First-principles data

According to ωB97M-V//r²SCAN+rVV10, tris(methylcyclopentadienyl)yttrium adsorbed on a full inhibitor layer of butanethiol (bound by BuSH + OH* → C4H9S* + H2O; 3.3 per nm²) on OH-terminated amorphous HfO2 (6.7 OH nm⁻²) (1.19 nm² surface unit cell) (remark: not checked against measurements; crowded by its periodic images; one patch of a glass that a learned potential made) has a non-dissociative adsorption energy (negative if bound) of -1.11 eV.

At the r²SCAN+rVV10 level, MoCl5 adsorbed on a full inhibitor layer of pinacolborane (bound by HBpin → BC6H12O2* + ½ H2; 2.7 per nm²) on bare W(110) (1.48 nm² cell) (remark: not checked against measurements; it binds more strongly between the inhibitors; the adsorbed precursor is ionized, so this holds only at about one per cell) shows a non-dissociative adsorption energy (negative if bound) of -2.22 eV.

At the optB88-vdW//r²SCAN+rVV10 level, Mo(CO)6 adsorbed on a full inhibitor layer of methanethiol (bound by MeSH → CH3S* + ½ H2; 6.2 per nm²) on clean TiN(100) surface (1.78 nm² surface unit cell) (remark: not checked against measurements) shows a non-dissociative adsorption energy (negative if bound) of -0.51 eV.

At the HSE06-D3(BJ)//r²SCAN+rVV10 level, H2 adsorbed on methylated amorphous SiO2 (a model of SiOCH), with 2.8 Si-CH3 and 1.4 OH per nm², carrying the product of O-H* + Mo(MeCp)(CO)2(NO) → O-Mo(CO)2(NO)* + MeCpH (1.45 nm² surface unit cell) (remark: not checked against measurements; one patch of a glass that a learned potential made; the slab may have a lower form) shows a non-dissociative adsorption energy (negative if bound) of -0.04 eV.

According to optB88-vdW//r²SCAN+rVV10, bis(cyclopentadienyl)dimethylhafnium adsorbed on a full inhibitor layer of aniline (bound by aniline → C6H6N* + ½ H2; 1.9 per nm²) on pristine Ru(0001) (1.57 nm² surface unit cell) (remark: not checked against measurements) has a non-dissociative adsorption energy (negative if bound) of -0.93 eV.